crystal; symmetry; system; theory; result
hexagonal MoIr2; P6/mmm; fixed MoNi2 cell; r2SCAN; "mean NN distance 2.404 Å; average nearest-neighbor distance at the 11-coordinate Ir site 2.551 Å"
C20H16Br2; P-1; +1.6% biaxial strain in the (001) plane, other dimensions held; HSE06+D3; "mean NN distance 1.180 Å; minimum first-shell distance around H 1.083 Å; maximum first-shell H–neighbour separation r_max 1.087 Å"
87R-SiC; R3m; +2.4% (0001) biaxial strain, out-of-plane dimension fixed; HSE06; "mean NN distance 1.897 Å; minimum first-shell distance around Si 1.895 Å; maximum first-shell Si–neighbour separation r_max 1.920 Å"
tetragonal BaIn6Si2; P4/mmm; fixed BaIn6Al2 cell; r2SCAN; "mean NN distance 2.968 Å; average nearest-neighbor distance at the 5-coordinate Si site 2.835 Å"
triclinic CuAs2O6; P-1; fixed CuV2O6 cell; PBEsol; "mean NN distance 1.761 Å; average nearest-neighbor distance at the 5-coordinate As site 1.828 Å"
monoclinic ordered Ba2AuSb0.5P0.5; P2/m; fixed Ba4Au2AsP cell; PBEsol; "mean NN distance 3.213 Å; average nearest-neighbor distance at the 6-coordinate Sb site 3.302 Å"
rhombohedral InB4N2As3; R3m; fixed InB4N2P3 cell; r2SCAN+rVV10; "mean NN distance 1.840 Å; average first-shell bond length around the As site 1.932 Å"
rhombohedral Ti; R-3m; +1.6% strain along [1-100], no Poisson relaxation; r2SCAN; "mean NN distance 2.878 Å; minimum first-shell distance around Ti 2.878 Å; maximum first-shell Ti–neighbour separation r_max 2.962 Å"
monoclinic InGa5P2As4; Pm; +2.4% (001) biaxial strain, out-of-plane dimension fixed; HSE06; "mean NN distance 2.460 Å; minimum first-shell distance around P 2.397 Å; maximum first-shell P–neighbour separation r_max 2.571 Å"
CrWN2; Cm; -2.25% biaxial strain in the (001) plane, other dimensions held; PBEsol; "mean NN distance 2.061 Å; minimum first-shell distance around N 2.047 Å; maximum first-shell N–neighbour separation r_max 2.105 Å"
rhombohedral Ag3TeO3F3; R3; fixed Ag3SeO3F3 cell; r2SCAN; "mean NN distance 2.043 Å; average nearest-neighbor distance at the 3-coordinate Te site 1.841 Å"
orthorhombic AgAuBi8; C222; fixed AgAuSn8 cell; r2SCAN; "mean NN distance 2.903 Å; average nearest-neighbor distance at the 4-coordinate Bi site 2.974 Å"
Hf3SiC; Cmcm; -2.4% biaxial strain in the (001) plane, other dimensions held; r2SCAN; "mean NN distance 2.330 Å; minimum first-shell distance around Hf 2.243 Å; maximum first-shell Hf–neighbour separation r_max 2.244 Å"
Mn2Fe3Sn3; Pmmm; on the lattice of Mn2Fe3Ga3; r2SCAN; "mean NN distance 2.562 Å; average nearest-neighbor distance at the 12-coordinate Sn site 2.660 Å"
rhombohedral ordered Mg0.5Zn0.5HfPt2; R-3m; +2.4% strain along [0001], no Poisson relaxation; r2SCAN; "mean NN distance 2.785 Å; minimum first-shell distance around Mg 2.781 Å; maximum first-shell Mg–neighbour separation r_max 2.875 Å"
tetragonal Cu2ZnGeTe4; I-42m; shear strain of +2.25% between the [001] and [100] directions; r2SCAN; "mean NN distance 2.574 Å; minimum first-shell distance around Cu 2.548 Å; maximum first-shell Cu–neighbour separation r_max 2.561 Å"